First-principles data

When ordered BaSn0.5Si0.5Ge (Pc) is calculated with vdW-DF2 (remark: doubtful: it includes the strain energy of another functional's geometry), the energy of mixing from BaSiGe and BaSnGe in the P2/c structure is 7.365 meV/atom.